Computed values

Formula  Symmetry  Method  Result
TiV2Se6  C2/m  r²SCAN+rVV10  titanium 3d occupation number per atom 2.7; mean energy of the filled titanium 3d states measured from the Fermi level -2.82 eV; vanadium 3d occupation number per atom 3.8; mean energy of the filled vanadium 3d states measured from the Fermi level -2.34 eV; selenium 4p occupation number per atom 4.4; mean energy of the filled selenium 4p states measured from the Fermi level -3.01 eV
RbCaPuBr<sub>6</sub>  P-31c  r²SCAN+U  rubidium 4p occupation number per atom 6.0; occupied Rb 4p band centre relative to the VBM -9.93 eV; plutonium 6d occupation number per atom 1.8; plutonium 5f occupation number per atom 5.2; occupied Pu 5f band centre relative to the VBM -0.57 eV; bromine 4p occupation number per atom 5.5
ordered BaPt<sub>3</sub>In<sub>0.5</sub>Al<sub>0.5</sub>  R-3m  r2SCAN meta-GGA  barium 5p occupation number per atom 6.0; mean energy of the filled barium 5p states measured from the Fermi level -13.76 eV; platinum 5d occupation number per atom 9.2; mean energy of the filled platinum 5d states measured from the Fermi level -2.96 eV; indium 5s occupation number per atom 1.3; mean energy of the filled indium 5s states measured from the Fermi level -6.27 eV
K<sub>2</sub>Al<sub>2</sub>O(PO<sub>4</sub>)<sub>2</sub>  P-1  r2SCAN meta-GGA  oxygen 2p occupation number per atom 5.1; occupied O 2p band centre relative to the VBM -2.57 eV
indium(II) selenide (InSe)  Pmmn  r²SCAN+rVV10  indium 5s occupation number per atom 1.2; mean energy of the filled indium 5s states measured from the Fermi level -5.59 eV; indium 5p occupation number per atom 1.6; selenium 4p occupation number per atom 4.5; mean energy of the filled selenium 4p states measured from the Fermi level -3.39 eV
CuAgAu4Zn2  R-3m  r2SCAN meta-GGA  zinc 3d occupation number per atom 10; mean energy of the filled zinc 3d states measured from the Fermi level -7.73 eV
barium tetrafluoroborate (Ba(BF<sub>4</sub>)<sub>2</sub>)  C2/m  r2SCAN meta-GGA  barium 5p occupation number per atom 6.0; occupied Ba 5p band centre relative to the VBM -8.41 eV; boron 2p occupation number per atom 0.8; occupied B 2p band centre relative to the VBM -4.13 eV; fluorine 2p occupation number per atom 5.6; occupied F 2p band centre relative to the VBM -1.89 eV
elemental tin (Sn)  I4/m  r2SCAN meta-GGA  tin 5s occupation number per atom 1.6; mean energy of the filled tin 5s states measured from the Fermi level -6.76 eV; tin 5p occupation number per atom 2.4; mean energy of the filled tin 5p states measured from the Fermi level -3.16 eV
Mg<sub>3</sub>PdCu<sub>2</sub>In<sub>3</sub>  P-62m  r2SCAN meta-GGA  indium 5p occupation number per atom 2.8; mean energy of the filled indium 5p states measured from the Fermi level -3.24 eV
BaCu<sub>2</sub>ZrSe<sub>4</sub>  I222  r²SCAN+rVV10  barium 5p occupation number per atom 6.0; occupied Ba 5p band centre relative to the VBM -13.44 eV; copper 3d occupation number per atom 9.7; occupied Cu 3d band centre relative to the VBM -2.18 eV; zirconium 4d occupation number per atom 2.7; selenium 4p occupation number per atom 4.8
LaIn  Cmcm  r2SCAN meta-GGA  indium 5p occupation number per atom 2.3; mean energy of the filled indium 5p states measured from the Fermi level -1.40 eV
La<sub>2</sub>RhCu<sub>4</sub>Ga<sub>3</sub>  P-4m2  r2SCAN meta-GGA  copper 3d occupation number per atom 9.7; mean energy of the filled copper 3d states measured from the Fermi level -3.25 eV; gallium 4s occupation number per atom 1.3; mean energy of the filled gallium 4s states measured from the Fermi level -6.52 eV; gallium 4p occupation number per atom 2.5; mean energy of the filled gallium 4p states measured from the Fermi level -2.53 eV
TaNbPd  I4mm  r2SCAN meta-GGA  tantalum 5d occupation number per atom 4.0; mean energy of the filled tantalum 5d states measured from the Fermi level -2.11 eV; niobium 4d occupation number per atom 4.2; mean energy of the filled niobium 4d states measured from the Fermi level -1.99 eV; palladium 4d occupation number per atom 9.2; mean energy of the filled palladium 4d states measured from the Fermi level -3.64 eV
Sr<sub>2</sub>CuCrO<sub>3</sub>S  P4/nmm  r2SCAN meta-GGA  copper 3d occupation number per atom 9.8; occupied Cu 3d band centre relative to the VBM -2.18 eV; chromium 3d occupation number per atom 4.2; occupied Cr 3d band centre relative to the VBM -2.36 eV; oxygen 2p occupation number per atom 5.2; occupied O 2p band centre relative to the VBM -3.53 eV
TaRh2Te6  C2/m  r²SCAN+rVV10  tellurium 5p occupation number per atom 4.1; mean energy of the filled tellurium 5p states measured from the Fermi level -3.49 eV
LaIr<sub>3</sub>Ge<sub>2</sub>  P6/mmm  r2SCAN meta-GGA  lanthanum 5d occupation number per atom 2.1; mean energy of the filled lanthanum 5d states measured from the Fermi level -3.12 eV; lanthanum 4f occupation number per atom 0.2; mean energy of the filled lanthanum 4f states measured from the Fermi level -2.18 eV; iridium 5d occupation number per atom 8.1; mean energy of the filled iridium 5d states measured from the Fermi level -3.10 eV
NaLiHfTe3  P21/m  r²SCAN+rVV10  hafnium 5d occupation number per atom 2.7; tellurium 5s occupation number per atom 1.8; occupied Te 5s band centre relative to the VBM -10.76 eV; tellurium 5p occupation number per atom 4.7; occupied Te 5p band centre relative to the VBM -2.31 eV
Sr2SbO2Se2  C2/m  r2SCAN meta-GGA  selenium 4p occupation number per atom 4.9; mean energy of the filled selenium 4p states measured from the Fermi level -2.87 eV
LaYAu<sub>4</sub>  C2/m  r2SCAN meta-GGA  lanthanum 5d occupation number per atom 2.3; mean energy of the filled lanthanum 5d states measured from the Fermi level -2.90 eV; lanthanum 4f occupation number per atom 0.2; mean energy of the filled lanthanum 4f states measured from the Fermi level -2.72 eV; yttrium 4d occupation number per atom 2.2; mean energy of the filled yttrium 4d states measured from the Fermi level -3.12 eV
C<sub>14</sub>H<sub>11</sub>N<sub>3</sub>S  C2  r²SCAN+rVV10  carbon 2p occupation number per atom 2.8; occupied C 2p band centre relative to the VBM -5.18 eV; hydrogen 1s occupation number per atom 0.7; occupied H 1s band centre relative to the VBM -6.33 eV; nitrogen 2p occupation number per atom 3.4; occupied N 2p band centre relative to the VBM -5.86 eV
BiAuO<sub>3</sub>  Pnma  r²SCAN+rVV10  oxygen 2p occupation number per atom 4.9; occupied O 2p band centre relative to the VBM -3.22 eV
LaSe<sub>2</sub>F  P-1  r2SCAN meta-GGA  lanthanum 5d occupation number per atom 1.3; occupied La 5d band centre relative to the VBM -3.44 eV; lanthanum 4f occupation number per atom 0.2; occupied La 4f band centre relative to the VBM -2.87 eV; selenium 4p occupation number per atom 4.3; occupied Se 4p band centre relative to the VBM -2.27 eV
Pd2BiSb  P-6m2  r2SCAN meta-GGA  palladium 4d occupation number per atom 9.3; mean energy of the filled palladium 4d states measured from the Fermi level -3.35 eV; bismuth 6s occupation number per atom 1.8; mean energy of the filled bismuth 6s states measured from the Fermi level -11.20 eV; bismuth 6p occupation number per atom 3.1; mean energy of the filled bismuth 6p states measured from the Fermi level -3.38 eV
GaSb<sub>3</sub>(PO<sub>4</sub>)<sub>6</sub>  R3  r2SCAN meta-GGA  gallium 4s occupation number per atom 0.5; occupied Ga 4s band centre relative to the VBM -7.59 eV; gallium 4p occupation number per atom 0.8; occupied Ga 4p band centre relative to the VBM -5.13 eV; antimony 5s occupation number per atom 0.7; occupied Sb 5s band centre relative to the VBM -10.26 eV